First-principles data

At the r2SCAN+rVV10 level, the reaction N-H* + Ta(NMe2)5 → N-Ta(NMe2)4* + HNMe2 (first ligand exchange) on β-Si₃N₄(0001) with 6.0 surface NH₂ and 6.0 surface NH species per square nanometre (1.50 nm² simulation cell) (remark: this method missed its lab check on barriers) shows a forward reaction barrier from the adsorbed state of 1.54 eV, an apparent barrier referenced to separated reactants of 0.81 eV and an E_b,rev referenced to the adsorbed products of 0.48 eV. At the optB88-vdW//r2SCAN+rVV10 level, the reaction O-H* + MoOF4 → O-MoOF3* + HF on a-HfO₂ (6.7 OH/nm²) (1.19 nm² periodic slab model) (remark: r2SCAN+rVV10 missed its lab check on barriers; includes a rearrangement of the surface; one patch of a glass that a learned potential made; the adsorbed molecule has a nearly broken bond; the products lie above the transition state; the saddle covers only part of the step) shows a transition-state energy relative to the adsorbed state of 0.84 eV. At the HSE06-D3(BJ)//r2SCAN+rVV10 level, the reaction SiH3CH3(g) → SiH3* + CH3* (dissociative adsorption; the two halves go to the two atoms of one dimer) at whichever two nearby dimer atoms give the lowest path (bare Si and bare Si) on bare Si(001)-2×1 surface (2.36 nm² simulation cell) (remark: r2SCAN+rVV10 missed its lab check on barriers) shows a forward reaction barrier from the adsorbed state of 1.29 eV, an apparent barrier referenced to separated reactants of 0.56 eV, an activation energy for the back reaction of 2.99 eV and a maximum uphill energy along the reaction pathway, from any state to any later one of 1.29 eV. At the rev-vdW-DF2//r2SCAN+rVV10 level, the reaction Ru(EtCp)(dmpd) → Ru(EtCp)* + dmpd* (Ru(EtCp)(dmpd) = (2,4-dimethylpentadienyl)(ethylcyclopentadienyl)ruthenium) on clean TiN(100) surface (1.16 nm² periodic slab model) (remark: r2SCAN+rVV10 missed its lab check on barriers; a higher saddle may lie on the way; crowded by its periodic images) shows a transition-state energy relative to the adsorbed state of 1.33 eV and a transition-state energy referenced to the reactants at infinite separation of 0.37 eV. At the HSE06-D3(BJ)//r2SCAN+rVV10 level, the reaction C3H9Si* + H2 → C3H10Si + H* at a full inhibitor layer of (diethylamino)trimethylsilane (bound by SiMe3(NEt2) + H* → SiC3H9* + C4H11N; 0.7 per nm²) on methylated a-SiO₂ representing SiOCH, with surface densities of 2.8 nm⁻² for Si-CH₃ and 1.4 nm⁻² for OH (1.45 nm² periodic slab model) (remark: r2SCAN+rVV10 missed its lab check on layers' densities and losses; one patch of a glass that a learned potential made; the slab may have a lower form) shows a transition-state energy relative to the adsorbed state of 2.64 eV, a transition-state energy referenced to the reactants at infinite separation of 2.55 eV, a reaction energy to the adsorbed products, relative to the separated reactants of 0.80 eV, an overall energy change of reaction from isolated reactants to isolated products of 1.36 eV and a desorption energy of the gaseous by-product of 0.56 eV. At the RPBE//r2SCAN+rVV10 level, the reaction H* + H* → H2(g) (recombinative desorption) at the two atoms of the upper terrace's last dimer (Ge-H and Ge-H) on hydrogen-terminated Si(001)-2×1 surface with SB steps in the rebonded configuration (4.73 nm² simulation cell) (remark: r2SCAN+rVV10 missed its lab check on barriers) shows an E_a of 1.83 eV and an E_b,rev referenced to the adsorbed products of 0.82 eV. According to rev-vdW-DF2//r2SCAN+rVV10, the reaction [C2H3O2]* + MoOCl4 → Cl* + [C2H3O2]MoOCl3* at a full inhibitor layer of acetic acid (bound by AcOH → C2H3O2* + ½ H2; 7.4 per nm²) on clean tungsten (110) surface (1.48 nm² periodic slab model) (remark: not checked against measurements; from a constrained structure, not a true saddle; its electronic state is in doubt; the adsorbed precursor is ionized, so this holds only at about one per cell) has a transition-state energy relative to the adsorbed state of 4.34 eV. According to RPBE//r2SCAN+rVV10, the etch step (*Ge)2GeF2 + HCl(g) → (*Ge)GeClF2 + *GeH (HCl breaking the Ge-Ge back bond; once the site has reacted with 1 HF) on Ge(100)-2×1 with the dangling bond of every dimer atom saturated by one H (lateral cell size: 1.28 nm²) (remark: r2SCAN+rVV10 missed its lab check on barriers) has a ΔE‡ relative to the adsorbed reactants of 1.91 eV, a ΔE‡ measured from the separated reactants of 1.89 eV and an energy barrier for the reverse reaction of 1.58 eV. At the ωB97M-V//r2SCAN+rVV10 level, the reaction C3H9OSi* + H2 → C3H10OSi + H* at a full inhibitor layer of (dimethylamino)trimethylsilane (bound by SiMe3(NMe2) + H* → SiC3H9* + C2H7N; 3.0 per nm²) on hydroxylated monoclinic ZrO2(-111), with 4.5 bridging OH per nm² (1.33 nm² cell) (remark: r2SCAN+rVV10 missed its lab check on layers' densities and losses; a higher saddle may lie on the way; a lower path may exist) shows a transition-state energy relative to the adsorbed state of 1.26 eV and a transition-state energy referenced to the reactants at infinite separation of 1.21 eV. According to HSE06-D3(BJ)//r2SCAN+rVV10, the reaction O-H* + butanal → O-(butanal·H)* on amorphous WO3 with 4.1 OH per nm² (a model of tungsten's native oxide) (1.46 nm² cell) (remark: r2SCAN+rVV10 missed its lab check on barriers; one patch of a glass that a learned potential made) has a transition-state energy relative to the adsorbed state of 0.46 eV and a transition-state energy referenced to the reactants at infinite separation of -0.53 eV. According to rev-vdW-DF2//r2SCAN+rVV10, the reaction CH3S* + H2 → MeSH + H* at a full inhibitor layer of methanethiol (bound by MeSH + OH* → CH3S* + H2O; 4.5 per nm²) on a-Al₂O₃ (7.2 OH/nm²) (1.11 nm² periodic slab model) (remark: r2SCAN+rVV10 missed its lab check on layers' densities and losses; one patch of a glass that a learned potential made; the slab has a lower form) has a transition-state energy relative to the adsorbed state of 1.55 eV, a transition-state energy referenced to the reactants at infinite separation of 1.45 eV, a reaction energy to the adsorbed products, relative to the separated reactants of 0.56 eV, an overall energy change of reaction from isolated reactants to isolated products of 1.18 eV and a desorption energy of the gaseous by-product of 0.62 eV. According to optB88-vdW//r2SCAN+rVV10, the reaction [C4H6O2]H* + RuO4 → [C4H6O2]ORuO2(OH)* at a full inhibitor layer of butanoic acid (bound by nPrCOOH → C4H7O2* + ½ H2; 6.1 per nm²) on clean copper (111) surface (1.48 nm² periodic slab model) (remark: not checked against measurements; an unconfirmed saddle; the adsorbed precursor is ionized, so this holds only at about one per cell) has a transition-state energy relative to the adsorbed state of 1.30 eV. At the RPBE//r2SCAN+rVV10 level, the reaction MoO2Cl2 → MoOCl* + O* + Cl* (in which further bonds part too) on clean ruthenium (0001) surface (1.01 nm² periodic slab model) (remark: r2SCAN+rVV10 missed its lab check on barriers; a higher saddle may lie on the way; the adsorbed molecule has a nearly broken bond; the saddle may be that of another motion) shows a transition-state energy relative to the adsorbed state of 0.34 eV. According to rev-vdW-DF2//r2SCAN+rVV10, the ligand transfer Cl* + HI → I* + HCl, which hands I to a top Ni atom (originally bonded to 5 Cl) on (101̄4) NiCl₂ (in-plane supercell area: 1.44 nm2) (remark: r2SCAN+rVV10 missed its lab check on barriers; the saddle may be that of another motion) has an intrinsic barrier from the adsorbed state of 0.86 eV, an energy of the TS referenced to the separated reactants of 0.47 eV and a reverse barrier height referenced to the adsorbed products of 0.90 eV. At the rev-vdW-DF2 on r2SCAN+rVV10 geometries level, the reaction Ti-O + H2 → Ti-H + H-O of one molecule with one Ti-O bond in glassy TiO₂ (at one representative 2.22 Å Ti–O bond, attacked Ti coordinated by 6 O, leaving O by 4 Ti at 101°, 109° and 141° to that bond) (remark: barely checked against measurements; a learned potential made the glass; other bonds change too; probably about 0.2 eV too low, to judge by coupled cluster on molecules; the search is unsure in glasses with a metal; reducing the cations instead may be far more favourable) shows an activation energy relative to the molecule's lowest-energy state next to the bond of 1.73 eV. According to r2SCAN+rVV10, the etch step CHF3(g) → CHF2 (on 1 Mg and 1 O) + F (on 1 Mg) (CHF3 breaking its C-F bond) on pristine MgO(100) (lateral cell size: 1.41 nm²) (remark: not checked against measurements) has a ΔE‡ relative to the adsorbed reactants of 2.49 eV, a ΔE‡ measured from the separated reactants of 2.10 eV, an energy barrier for the reverse reaction of 2.37 eV and a largest energy rise from any state to a later one on the reaction profile (overall barrier) of 2.49 eV.